DFT-PBEsol predicts that cubic Nd$_3$SbTe$_3$ (space group P2$_1$3, No. 198) has a shear modulus of 38 GPa and an elastic modulus (E) of 94 GPa. r²SCAN+rVV10 gives SrIn2(P2S6)2 (space group P2) a shear modulus of 13 GPa and an elastic modulus (E) of 34 GPa. DFT-r2SCAN predicts that tetragonal LaAc$_2$V$_2$N$_6$ (space group P4/nmm, No. 129) has a shear modulus of 80 GPa and an elastic modulus (E) of 204 GPa. DFT-PBEsol predicts that orthorhombic NiPdPb$_3$ (space group Pnma, No. 62) has a shear modulus of 25 GPa and an elastic modulus (E) of 69 GPa. r²SCAN+rVV10 gives Cs2Sr3Ti4O11F2 (space group Fmm2) a shear modulus of 47 GPa and an elastic modulus (E) of 118 GPa. r²SCAN+rVV10 predicts that PuGeO4 (space group I41/a) has a shear modulus of 76 GPa and an elastic modulus (E) of 203 GPa. r²SCAN+rVV10 gives cubic LiTaIrGa (space group F$\bar{4}$3m, No. 216) a shear modulus of 96 GPa and an elastic modulus (E) of 248 GPa. DFT-r2SCAN predicts that rhombohedral Ca$_2$Pt$_3$O$_8$ (space group R$\bar{3}$m, No. 166) has a shear modulus of 47 GPa and an elastic modulus (E) of 126 GPa. r²SCAN+rVV10 gives half-Heusler MgPtSb a shear modulus of 39 GPa and an elastic modulus (E) of 103 GPa. DFT-r2SCAN predicts that BaTcO3 (space group Pm-3m) has a shear modulus of 103 GPa and an elastic modulus (E) of 259 GPa. r²SCAN+U gives orthorhombic Ni$_3$V$_2$O$_8$ (space group Cmce, No. 64) a shear modulus of 71 GPa and an elastic modulus (E) of 182 GPa. DFT-r2SCAN predicts that Co2NiGe3 (space group P212121) has a shear modulus of 72 GPa and an elastic modulus (E) of 187 GPa.